Calculated properties

## monoclinic hafnium dioxide, C–Ta complex (C_O–Ta_Hf), charge -2, spin 1/2, on the O site with 4 Hf at a mean 2.20 Å, about C1 symmetry, nucleus: Hf with 7 O at 2.05 to 2.26 Å, 3.43 Å from the atom with the most spin
PBEsol on HSE06 geometries results
net unpaired spin inside the atomic Voronoi polyhedron: 0.018 electrons

## 3C-SiC in F-43m, N on C's site next to a vacancy of Si, 3C polytype, charge -1, spin 1, about C3v symmetry, nucleus: Si with 4 C at 1.87 to 1.89 Å, 4.64 Å from the atom with the most spin, mean of 3 alike
DD-PBE0 on HSE06 geometries results
net unpaired spin inside the atomic Voronoi polyhedron: 0.004 electrons

## m-zirconium oxide, Cl–La complex (Cl_O–La_Zr), charge -1, spin 1/2, on the O site with 3 Zr at a mean 2.09 Å, about C1 symmetry, nucleus: La with 6 O at 2.24 to 2.47 Å and 1 Cl at 2.78 Å, part of the defect, 3.66 Å from the atom with the most spin
HSE results
net unpaired spin inside the atomic Voronoi polyhedron: 0.003 electrons
integrated d spin density inside the atomic PAW sphere: 0.001 electrons

## zinc-blende GaP in F-43m, vacancy of Ga next to interstitial H, charge 0, spin 1, about C3v symmetry, nucleus: P with 1 H at 1.41 Å and 3 Ga at 2.36 Å, 3.94 Å from the atom with the most spin
r²SCAN on HSE06 geometries results
net unpaired spin inside the atomic Voronoi polyhedron: 0.008 electrons

## wurtzite gallium(III) nitride, Mn–Sc complex (Mn_Ga–Sc_Ga), charge +1, spin 3/2, about Cs symmetry, nucleus: Sc with 4 N at 2.04 to 2.12 Å, part of the defect, 3.16 Å from the atom with the most spin
DD-PBE0 on HSE06 geometries results
net unpaired spin inside the atomic Voronoi polyhedron: 0.007 electrons

## α-Al2O3 in R-3c, interstitial Ir, charge +2, spin 1/2, about Ci symmetry, nucleus: Ir with 6 O at 2.03 to 2.22 Å and 2 Al at 2.29 Å, part of the defect and with the most spin
r²SCAN on HSE06 geometries results
net unpaired spin inside the atomic Voronoi polyhedron: 0.649 electrons

## hexagonal lanthanum(III) oxide, F–Si complex (F_O–Si_La), charge +1, spin 1/2, on the O site with 6 La at a mean 2.73 Å, about C1 symmetry, nucleus: La with 7 O at 2.32 to 2.88 Å, 3.76 Å from the atom with the most spin
r²SCAN on HSE06 geometries results
remark: this charge is never the stable one; the cell is far too small for this state
net unpaired spin inside the atomic Voronoi polyhedron: 0.111 electrons

## hafnium zirconate in Pc, F–Ta complex (F_O–Ta_Hf), polar orthorhombic phase, Hf and Zr in alternate (001) planes, charge -1, spin 1/2, on the O site with 2 Hf and 2 Zr at a mean 2.19 Å, about C1 symmetry, nucleus: Hf with 7 O at 2.09 to 2.29 Å, 3.32 Å from the atom with the most spin
PBEsol on HSE06 geometries results
remark: this charge is never the stable one
net unpaired spin inside the atomic Voronoi polyhedron: 0.041 electrons

## zinc-blende SiGe, Hg-for-Si substitution (Hg_Si), an ordered alloy, charge -1, spin 1/2, about Cs symmetry, nucleus: Ge with 4 Si at 2.40 to 2.41 Å, 3.82 Å from the atom with the most spin, mean of 2 alike
HSE results
remark: sensitive to the k-mesh
net unpaired spin inside the atomic Voronoi polyhedron: 0.033 electrons
local s-channel spin population (PAW-sphere projection): 0.003 electrons
atomic p spin population ρp (PAW sphere): 0.019 electrons
integrated d spin density inside the atomic PAW sphere: 0.001 electrons

## rutile stannic oxide in P42/mnm, W-for-Sn substitution (W_Sn), charge +1, spin 1/2, about D2h symmetry, nucleus: W with 6 O at 1.95 to 1.99 Å, part of the defect and with the most spin
r²SCAN on HSE06 geometries results
remark: sensitive to the k-mesh
net unpaired spin inside the atomic Voronoi polyhedron: 0.735 electrons

## cubic Y2O3 in Ia-3, Ca on Y's site next to Ge on Y's site, charge +1, spin 1/2, on the Y site with 6 O at a mean 2.28 Å and the Y site with 6 O at a mean 2.28 Å, about C1 symmetry, nucleus: Y with 6 O at 2.19 to 2.43 Å, 2.29 Å from the atom with the most spin
PBEsol on HSE06 geometries results
net unpaired spin inside the atomic Voronoi polyhedron: -0.007 electrons

## diamond cubic elemental silicon, Au–S complex (Au_Si–S_Si), charge +1, spin 1, about C3v symmetry, nucleus: Si with 4 Si at 2.35 to 2.36 Å, 5.9 Å from the atom with the most spin, mean of 3 alike
PBEsol on HSE06 geometries results
remark: the ground state is unsure
net unpaired spin inside the atomic Voronoi polyhedron: 0.021 electrons

## anatase TiO2 in I41/amd, vanadium (V, which isn't a vacancy) on Ti's site, charge 0, spin 1/2, about Cs symmetry, nucleus: Ti with 6 O at 1.90 to 1.99 Å, 3.01 Å from the atom with the most spin, mean of 2 alike
PBEsol on HSE06 geometries results
net unpaired spin inside the atomic Voronoi polyhedron: 0.008 electrons

## diamond-cubic germanium, C–vacancy pair (C_Ge–V_Ge), at the measured lattice, charge -1, spin 1/2, about Cs symmetry, nucleus: Ge with 4 Ge at 2.44 to 2.48 Å, 3.55 Å from the atom with the most spin
r²SCAN on HSE06 geometries results
remark: sensitive to the k-mesh
net unpaired spin inside the atomic Voronoi polyhedron: 0.042 electrons

## cubic gallium(III) arsenide, Si–vacancy complex (Si_As–V_As), charge -1, spin 1/2, about C1 symmetry, nucleus: Ga with 3 As at 2.50 to 2.62 Å and 1 Ga at 2.90 Å, 3.58 Å from the atom with the most spin
HSE results
remark: this charge is never the stable one
net unpaired spin inside the atomic Voronoi polyhedron: 0.044 electrons
local s-channel spin population (PAW-sphere projection): 0.014 electrons
atomic p spin population ρp (PAW sphere): 0.009 electrons
integrated d spin density inside the atomic PAW sphere: 0.007 electrons